Calculated properties

[r2SCAN+rVV10] C13H8BrNOS (space group P21): bulk/shear modulus ratio = 2.33, P-wave velocity VP = 3.08 km s⁻¹, speed of sound (transverse waves) = 1.61 km s⁻¹, vm = 1.80 km s⁻¹, Debye temperature θD = 241 K, glass limit of κ_lat = 0.71 W/mK